Be₂CsI₅ (C2, no. 5), Te-on-I substitution (site 1 of 3), 1/20 substitution by HSE06 → substitution energy 1.80 eV
kesterite-type ZnCu₂GeTe₄, In-on-Cu substitution (site 1 of 2), 1/10 substitution by PBEsol → substitution energy 0.48 eV
Ti3NiS6 (P-31c), Co substituting for Ni, 1 in 4 by r2SCAN → substitution energy 0.23 eV
PbO₂ (Pnnm, no. 58), F-on-O substitution, 1/16 substitution by r2SCAN (remark: doubtful: it includes the strain energy of another functional's geometry) → substitution energy -2.24 eV
AlN (Fm-3m, no. 225), Pd-on-Al substitution, 1/27 substitution by PET-OMat-S+D3(BJ) (machine-learned potential) → substitution energy 6.41 eV
AgP₂VS₆, Zn-on-P substitution in a sheet, 1/4 substitution by HSE06 (remark: not the ground state) → substitution energy 2.16 eV
Pt₃FeY₂Si₄ (C222, no. 21), In-on-Si substitution (site 1 of 3), 1/12 substitution by MS-PBEl (remark: doubtful: it includes the strain energy of another functional's geometry) → substitution energy 1.14 eV
SnGeSi3 (R-3m), Mg substituting for Sn, 1 in 6 by PET-MAD-S 1.6 (machine-learned potential) → substitution energy 1.28 eV
Bi₂CdMgLi₂ (P-4m2, no. 115), Ag-on-Mg substitution, 1/4 substitution by optPBE-vdW (remark: doubtful: it includes the strain energy of another functional's geometry) → substitution energy 1.06 eV
zircon-type VLuO₄ (I4₁/amd, no. 141), Ge-on-vanadium substitution, 1/6 substitution by r2SCAN → substitution energy 5.52 eV
NbGe2 (P6422), Ti substituting for Nb, 1 in 9 by r2SCAN → substitution energy -0.30 eV
In6TeS3Se2 (P3m1), P substituting for S (site 2 of 3), 1 in 9 by PBEsol (remark: doubtful: it includes the strain energy of another functional's geometry) → substitution energy 1.53 eV
stibnite Sb₂S₃, Be-on-Sb substitution (5-fold site), 1/16 substitution by rVV10 → substitution energy 0.25 eV
GeS₂ (I-42d, no. 122), Cd-on-Ge substitution, 1/10 substitution by r2SCAN → substitution energy 2.41 eV
SnSr₂O₄ (Cmce, no. 64), Hf-on-Sn substitution, 1/4 substitution by r2SCAN+rVV10 → substitution energy -5.58 eV
Sc₅Si₃ (P6₃/mcm, no. 193), Lu-on-Sc substitution (15-fold site), 1/30 substitution by optB88-vdW (remark: doubtful: it includes the strain energy of another functional's geometry) → substitution energy 0.12 eV
ZrTiTe4 (P2/m), Sn substituting for Ti, 1 in 4 by HSE06+D3(BJ) → substitution energy 2.58 eV
SrLaFeSnO6 (Pc), Mn substituting for Fe, 1 in 4 by r2SCAN (remark: not the ground state) → substitution energy -0.92 eV
mullite-type Al₄Bi₂O₉, H-on-O substitution (site 3 of 4), 1/18 substitution by r2SCAN → substitution energy 6.15 eV
Hg₂MgTe₃ (Imm2, no. 44), Zn-on-Mg substitution, 1/5 substitution by r2SCAN → substitution energy 0.98 eV
3R-MoS₂, I-on-S substitution (site 2 of 2), 1/32 substitution by MACE-MPA-0+D3(BJ) (machine-learned potential) → substitution energy 1.51 eV
Cu₃AsSe₄ (P-43m, no. 215), Br-on-Se substitution, 1/16 substitution by r2SCAN → substitution energy -0.41 eV
GaBNP, Zn-on-Ga substitution in a sheet, 1/8 substitution by r2SCAN+D3(BJ) → substitution energy 1.37 eV
K₂H₂MnOF₅ (P2₁/m, no. 11), N-on-O substitution, 1/4 substitution by HSE06 (remark: not the ground state) → substitution energy 4.50 eV
Zr3GeO8 (I-42m), Co substituting for Ge, 1 in 4 by HSE06 (remark: doubtful: two programs disagree under PBEsol) → substitution energy 3.56 eV
ZnNi₃C (Pm-3m, no. 221), Cu-on-Zn substitution, 1/8 substitution by PBEsol → substitution energy 0.86 eV
Cu3PS4 (I-42m), Si substituting for P, 1 in 4 by LDA (remark: doubtful: it includes the strain energy of another functional's geometry) → substitution energy -1.20 eV
chalcopyrite AlAgTe₂, Na-on-Ag substitution, 1/8 substitution by PBEsol → substitution energy -1.03 eV
VZr₆Sb₂ (P31m, no. 157), In-on-Sb substitution, 1/6 substitution by PET-OMAD-S (machine-learned potential) → substitution energy 1.40 eV
Cu2HgSiS4 (Pmn21), Ga substituting for Hg, 1 in 4 by HSE06 (remark: doubtful: it includes the strain energy of another functional's geometry) → substitution energy 0.35 eV
alpha-GeTe (R3m), Nb substituting for Ge, 1 in 27 by HSE06 → substitution energy 0.21 eV
TiSrO₃ (Imma, no. 74), Ta-on-Ti substitution, 1/6 substitution by r2SCAN+rVV10 → substitution energy 0.83 eV